Computed values

We ran PBE on HfCaSiO5 (C2/c) and found that its ΔHf is -3.18 eV/atom.

When Mn2Li4As3 (Imm2) is calculated with r²SCAN, the energy gain of the FM state over the most stable alternative spin configuration is 30 meV per magnetic atom.

When ReNClF5 (P21/m) is calculated with r²SCAN+rVV10, the computed E_gap is 2.08 eV.

When Mn2Co2Ga3 (I4/mmm) is calculated with r²SCAN, the density ρ is 8.10 g/cm^3, the E_coh is 3.65 eV/atom and the DOS at EF is 0.44 per eV per atom.